First-principles data

- rhombohedral intermetallic CoNi3 (space group R-3m), (10-10) facet, 6.4 Å thick film: HSE (remark: doubtful: it includes the strain energy of another functional's geometry) surface energy 1.56 J/m²
- AuCuAl (space group Ama2), In substituting for Au, 1 in 12: GGA-PBEsol (remark: doubtful) substitution energy 1.06 eV
- tetragonal Cd3HgTe4 (cadmium mercury telluride) (space group P-4m2): HSE calculated widest gap near the Fermi level 1.070 eV, calculated gap between filled and empty levels 1.070 eV [observed: Cd0.75Hg0.25Te (alloy, F-43m): optical gap 1.03 eV (film, electrodeposited, annealed at 300 C, optical absorption)]
- tetragonal intermetallic VNi (space group P4/nmm), (100) facet, 8.8 Å thick film: GGA-PBEsol work function 4.20 eV
- Nb2VC2 (space group C2/m): PET-MAD-S 1.6 (machine-learned potential) shear modulus (Hill average) 122.4 GPa, Young's modulus (Hill average) 310.9 GPa, Poisson's ratio (Hill average) 0.270, longitudinal speed of sound in a polycrystal 7.397 km/s, transverse speed of sound in a polycrystal 4.154 km/s, elastic Debye temperature 597.7 K
- monoclinic SnZrS3Se (space group Cm), atomically thin sheet, 2 layers thick: LDA (remark: doubtful: the smearing may have much effect on the result) ionization potential 6.47 eV
- monoclinic ScCu2O4 (scandium copper oxide) (space group C2/c), substitutional Lu impurity at the Sc site (LuSc), 1-in-4 replacement: GGA-PBEsol (remark: doubtful: it relaxed to a cell whose proportions differ from the given one's by over 8%) substitution energy -0.32 eV
- YI3 (space group R-3), sheet, 1 layer: HSE06+D3 calculated band gap 4.07 eV